Computed values

According to rev-vdW-DF2, PbSn3Co2 [Fmm2] (at a pressure of 6 GPa) has a computed VBM–CBM gap of 0.00 eV. According to rSCAN, AgIrPt2 [Pmmm] (remark: doubtful: it includes the strain energy of another functional's geometry) has a formation energy of 0.14 eV atom⁻¹. According to r2SCAN meta-GGA, GaIr3V2 [P4/mmm] has a mass per unit volume of 15.10 g/cm3, an average nearest-neighbor distance of 2.635 Å, an a of 2.789 Å, a c of 10.58 Å and a mean Ga-site bond distance (CN = 12) of 2.693 Å. At the DD-r²SCANH level, CdSiBr6 [R-3] shows a computed minimum direct band gap of 2.897 eV. At the r2SCAN meta-GGA level, TaZrBa2O6 [P4/mmm] shows a room-temperature resistivity of 20.7 uOhm cm. According to GGA-PBEsol, YRbSSe [R3m] has a Voigt–Reuss–Hill shear modulus of 26.42 GPa, a Young's modulus E in the Hill approximation of 65.72 GPa, a second-order elastic constant C11 of 82.31 GPa, a second-order elastic constant C12 of 22.82 GPa and a second-order elastic constant C13 of 24.64 GPa. At the vdW-DF2 level, ZnCd3Se2Te2 [P3m1] shows a V/N of 34.1 Å3/atom. At the GGA-PBEsol level, CdAu2SiSe3Te [Cm] (remark: without LO-TO splitting) shows a highest phonon wavenumber at q = 0 (without LO–TO splitting) of 387 1/cm. At the GGA-PBEsol level, PbThLi2Se4 [P2/m] shows an ε_s of 29.8. At the optB86b-vdW level, HfYAs [P4/nmm] shows a computed VBM–CBM gap of 0.00 eV. According to DFT-LDA, ZnCd2SeTe2 [I-4m2] has a formation energy of -0.43 eV atom⁻¹. At the r2SCAN meta-GGA level, CsNaCdS2 [I-4m2] shows an orientation-averaged phonon thermal conductivity at 300 K of 1.163 W/(m·K), a 300 K lattice thermal conductivity (LTC) transverse to the c axis of 1.488 W/(m·K), a lattice thermal conductivity κ_L along c at 300 K of 0.514 W/(m·K) and a mean κ_lat of the monoisotopic crystal at T = 300 K of 1.168 W/(m·K). According to GFN1-xTB (tight binding), WSi3C4 [Amm2] (-1.5% (001) biaxial strain) has a softest optical mode frequency at q = 0 (negative if unstable) of 118.6 1/cm. At the GGA-PBEsol level, Sr3Be3Sb2AsH3 [R3] shows a bulk modulus K of 56 GPa. According to r²SCAN+D4, GaInSSe2 [Cc] has an electron effective mass m* of 0.26 mₑ. According to WC, TiVSi [P4/nmm] (+2% uniaxial strain along [100]) has a computed VBM–CBM gap of 0.00 eV. At the r2SCAN meta-GGA level, Al4SbPBi2 [I-4] shows a V/N of 28.1 Å3/atom. According to HSE06 hybrid DFT, PdKNaC2 [P3m1] has a V/N of 21.7 Å3/atom. According to r²SCAN+rVV10, SnMnAg2Se4 [I-42m] has a largest local magnetic moment (spin contribution) of 4.408 μ_B. At the SevenNet-0 (machine-learned potential) level, BiZnTe [Pmn2_1] (lattice parameters set to NiBiTe values) shows a softest optical mode frequency at q = 0 (negative if unstable) of 35.80 1/cm. At the r2SCAN meta-GGA level, ZnTiF6 (zinc hexafluorotitanate) [Fm-3m] shows a formation energy of -3.28 eV atom⁻¹. At the GGA-PBEsol level, ZnRu2V [P4/mmm] (at a pressure of 8 GPa) shows a mean density of states in a window of roughly ±0.2 eV centred on E_F of 0.655 states/eV per atom and a mean magnitude of the group velocity on the Fermi surface of 3.607 10⁵ m/s. According to GGA-PBEsol, AlVO4 (aluminium vanadate) [F-43m] (ε_biax = +2% in the (001) plane, all other strains zero) has a computed VBM–CBM gap of 3.21 eV. At the DFT-LDA level, K2Rb3CsAs2 [P3m1] (+2% uniaxial deformation along [0001]) shows a mean density of states in a window of roughly ±0.2 eV centred on E_F of 0.631 states/eV per atom. At the HISS level, WTlOI4 [C2/m] shows a mean density of states in a window of roughly ±0.4 eV centred on E_F of 0.310 states/eV per atom. At the GGA-PBEsol level, ZnRhHf4 [P4/mmm] shows a bulk modulus K of 136 GPa. According to HSE06 hybrid DFT, Ga2AuTi [P4/mmm] (lattice parameters set to TiAuAl2 values) has a computed VBM–CBM gap of 0.00 eV. According to r2SCAN meta-GGA, rutile tungsten dioxide [P4_2/mnm] (remark: doubtful: the cells may differ in a second way, such as a distortion that only some of them made, so their differences needn't come from the stated change) has a largest normal-mode wavenumber at the simulation cell's Brillouin-zone center of 727.0 1/cm. According to PET-OMAD-S (machine-learned potential), Pd5Al3 [Cmmm] has a bulk modulus K of 167 GPa. Experimentally, unstrained SiC (6H, P63mc) has a thermal conductivity of 490 W/(m K) (single crystal, in the basal plane, 300 K, high purity) and a thermal conductivity of 273 W/(m K) (single crystal, along c, 300 K, semi-insulating). Experimentally, unstrained SiC (α, P63mc) has a thermal conductivity of 490 W/(m K) (300 K). At the GGA-PBEsol level, 2H-silicon carbide (+0.8% uniaxial deformation along [1-100]) shows a softest optical mode frequency at q = 0 (negative if unstable) of 252.8 1/cm, an orientation-averaged phonon thermal conductivity at 300 K of 466.5 W/(m·K), a 300 K lattice thermal conductivity (LTC) transverse to the c axis of 489.5 W/(m·K), a lattice thermal conductivity κ_L along c at 300 K of 420.6 W/(m·K) and a mean κ_lat of the monoisotopic crystal at T = 300 K of 525.8 W/(m·K). At the DFT-LDA level, Ag2SnPbBr6 [Cm] shows a hole conductivity effective mass (directional harmonic mean) of 0.805 mₑ. At the PET-OMat-S (machine-learned potential) level, MgBeSn2P2As2 [P1] (+3% biaxial strain in the (001) plane, other dimensions held) shows a ΔE vs. the undeformed cell of 16.03 meV per atom and a mean in-plane stress σ_∥ (positive = tensile) of 3.335 GPa.